Simulation summary

r2SCAN run on ordered Ge0.4Si0.6 (space group Imma, no. 74), (010) biaxial strain, ε = +2% finished: longest distance from Si to its first shell of neighbours = 2.437 Å, strain normal to the (010) plane = -0.776 %
r2SCAN run on TiMo2Si3Ge3 (space group C2, no. 5), uniaxial strain ε = -1.2% along [010] finished: longest distance from Si to its first shell of neighbours = 2.817 Å, mean transverse strain = 0.193 %
r2SCAN run on SnSiGeO6 (space group P1, no. 1) finished: longest distance from Si to its first shell of neighbours = 1.638 Å
r2SCAN run on PbSiGe2 (space group Pmm2), +1.5% biaxial strain in the (001) plane finished: longest distance from Si to its first shell of neighbours = 2.660 Å, strain normal to the (001) plane = -1.221 %
HSE06 run on ordered ZnSiP0.5SbAs0.5 (space group C2, no. 5), (001) biaxial strain, ε = +4.5% finished: longest distance from Si to its first shell of neighbours = 2.621 Å, strain normal to the (001) plane = -2.987 %
r2SCAN run on ScRhCoSi2 (space group C2, no. 5), uniaxial strain ε = -0.5% along [100] finished: longest distance from Si to its first shell of neighbours = 2.376 Å, mean transverse strain = 0.110 %
r2SCAN run on GeSiO4 (space group Fdd2), -1.5% uniaxial strain along [001] finished: longest distance from Si to its first shell of neighbours = 1.625 Å, mean transverse strain = 0.633 %
r2SCAN run on NiSi2P3 (space group Imm2, no. 44) finished: longest distance from Si to its first shell of neighbours = 2.271 Å
r2SCAN run on Rb2Si2Se5 (space group C2/c, no. 15), (001) biaxial strain, ε = -2.4% finished: longest distance from Si to its first shell of neighbours = 2.319 Å, strain normal to the (001) plane = 1.470 %
HSE06 run on post-perovskite magnesium metasilicate, uniaxial strain ε = +2.4% along [100] finished: longest distance from Si to its first shell of neighbours = 1.822 Å, mean transverse strain = -0.245 %
r2SCAN run on Ge2Si2C (space group Imm2, no. 44), (100) biaxial strain, ε = -2.4% finished: longest distance from Si to its first shell of neighbours = 2.320 Å, strain normal to the (100) plane = 1.539 %
PBEsol run on SiO2 (silica) (space group P2_1/c, no. 14), (001) biaxial strain, ε = -1% finished: longest distance from Si to its first shell of neighbours = 1.626 Å, strain normal to the (001) plane = -0.022 %
r2SCAN run on TaSi3C4 (space group Amm2, no. 38), at 12 GPa finished: longest distance from Si to its first shell of neighbours = 1.922 Å, change in volume = -5.023 %
PBEsol run on MnFe14Si (space group Cmmm, no. 65), uniaxial strain ε = +0.75% along [100] finished: longest distance from Si to its first shell of neighbours = 2.414 Å, mean transverse strain = -0.279 %
r2SCAN run on ScHfAu4Si2 (space group Amm2), -2.4% biaxial strain in the (001) plane finished: longest distance from Si to its first shell of neighbours = 2.994 Å, strain normal to the (001) plane = 2.616 %
r2SCAN run on VNiSi (space group Pnma, no. 62), (010) biaxial strain, ε = -1% finished: longest distance from Si to its first shell of neighbours = 2.548 Å, strain normal to the (010) plane = 1.234 %
r2SCAN run on SnSi7C2 (space group Cm), +0.8% biaxial strain in the (001) plane finished: longest distance from Si to its first shell of neighbours = 2.543 Å, strain normal to the (001) plane = -0.442 %
r2SCAN run on Ge3SiC2 (space group Imm2), at 5 GPa finished: longest distance from Si to its first shell of neighbours = 2.307 Å, change in volume = -4.145 %
r2SCAN run on Zr2FeSi2 (space group C2/m, no. 12), uniaxial strain ε = -1% along [001] finished: longest distance from Si to its first shell of neighbours = 2.888 Å, mean transverse strain = 0.247 %
PBEsol run on Cu2SiSe3 (space group P2_1/c, no. 14), (001) biaxial strain, ε = -1.5% finished: longest distance from Si to its first shell of neighbours = 2.337 Å, strain normal to the (001) plane = 1.607 %
r2SCAN run on CoNiSi2 (space group Pmc2_1, no. 26), (001) biaxial strain, ε = +0.5% finished: longest distance from Si to its first shell of neighbours = 2.592 Å, strain normal to the (001) plane = -0.403 %
r2SCAN run on TiCoRhSi (space group Cmmm), at 5 GPa finished: longest distance from Si to its first shell of neighbours = 2.875 Å, change in volume = -2.042 %
r2SCAN run on beta-zirconium monosilicide, uniaxial strain ε = +1.5% along [100] finished: longest distance from Si to its first shell of neighbours = 2.931 Å, mean transverse strain = -0.395 %
r2SCAN run on ordered Si1.5Ge0.5C3 (space group Cm, no. 8), uniaxial strain ε = +2.4% along [100] finished: longest distance from Si to its first shell of neighbours = 1.999 Å, mean transverse strain = -0.242 %